DFT results

crystal  space group  system  theory  remark  calculated band gap [eV]  lab value
tetragonal Ag1 F1 Se1 Sn1  P4/nmm  -  PBEsol  -  0.87  -
monoclinic Hf2 Ir6 Pt3 Zr1  C2/m  +1.5% biaxial strain in the (001) plane  HSE06  -  0.00  -
KAg2RhF6  R-3  -  MS2  -  1.96  -
Pd2Si  P-62m  -  MS1  -  0.00  band gap = 0 eV (a metal, no gap)
tetragonal Cs1 O2 Sc1  P4/nmm  -  B1WC  -  4.99  -
hexagonal B1 Ca1 Cu1  P-6m2  -  rVV10  -  0.00  -
ZrPt2In  Pmmm  -  r²SCAN+SOC  -  0.00  -
rhombohedral As2 B4 P1 Sb1  R3m  -  HSE06  -  1.14  -
cubic Ir1 Li1 Nb1 Tl1  F-43m  -  HSEsol  -  1.32  -
monoclinic Ag1 Br8 Cu1 Ga2  C2  -  B3PW91  -  3.73  -
rhombohedral Cd2 Hg5 Te7  R3m  -  LDA  -  0.00  -
monoclinic As2 Au1 Ge1  C2/m  +0.75% biaxial strain in the (010) plane  MVS  -  0.00  -
orthorhombic Al1 Mo1 Si1  Fdd2  -  HSE06  -  0.00  -
tetragonal CsAlO2 (caesium aluminate)  I4_1/amd  -  mBEEF  -  5.58  -
LaAu5  F-43m  -  r²SCAN+rVV10  -  0.00  -
LiAlSi  F-43m  -  AM05  doubtful: so small a gap may close between the k-points  0.04  -
monoclinic Cu2 S3 Zr1  C2/m  -  HISS  -  1.94  -
stannite Cu2HgSnSe4  -  +1.5% uniaxial strain along [110]  HISS  -  0.77  unstrained Cu2HgSnSe4 (tetragonal, I-42m): band gap = 0.17 eV
tetragonal Mo4 Ru1 V1  P4/mmm  on the lattice of Nb4VRu  HSE06  -  0.00  -
monoclinic Al4 Ti3 W1  C2  -  BEEF-vdW  -  0.00  -
rhombohedral Hg1 Rb4 Sb2  R-3m  -  DD-r²SCANH  -  1.83  -
orthorhombic In2 Zr1  Fddd  -  HSE06  -  0.00  -
tetragonal C1 In1 La1  P4/nmm  -  HSE06  -  0.00  -
rhombohedral Ba1 Ca1 Cl1 P1  R3m  -  GLLB-SC  -  3.08  -